- Ga3 Lu5 O1 [#69], neutral Ga monovacancy (V_Ga) (9-fold site), 36-atom cell, from the pure elements: HSE06 (remark: doubtful: it includes the strain energy of another functional's geometry) formation enthalpy 2.72 eV
- Pb2 S1 Se1 [#129], neutral Se monovacancy (V_Se), 32-atom cell, from the pure elements: r²SCAN formation enthalpy 2.41 eV
- Mg1 O3 Sn2 [#59], neutral O monovacancy (V_O) (2-fold site), 24-atom cell, from the pure elements: MACE-MPA-0+D3(BJ) (machine-learned potential) formation enthalpy 4.33 eV
- C1 Mg2 N1 Zr4 [#164], neutral N on the C site (N_C), 32-atom cell, from the pure elements: r²SCAN formation enthalpy -1.89 eV
- Cd4 Hg1 Te6 Zn1 [#146], neutral Te on the Cd site (Te_Cd) (site 1 of 2), 24-atom cell, from the pure elements: PBEsol formation enthalpy 2.08 eV
- Pd2 S3 [#59], neutral interstitial H (H_i), 30-atom cell, Pd-rich: HSE06+D3(BJ) (remark: doubtful: it includes the strain energy of another functional's geometry) formation enthalpy 1.45 eV
- Cs1 Li1 Mg1 S2 [#12], neutral Cs monovacancy (V_Cs), 30-atom cell, from the pure elements: MACE-MPA-0 (machine-learned potential) formation enthalpy 2.09 eV
- Mo1 Se2 Te6 W3 [#187], neutral Se on the Te site (Se_Te) (site 1 of 3), 36-atom cell, from the pure elements: r²SCAN (remark: doubtful: it includes the strain energy of another functional's geometry) formation enthalpy -0.84 eV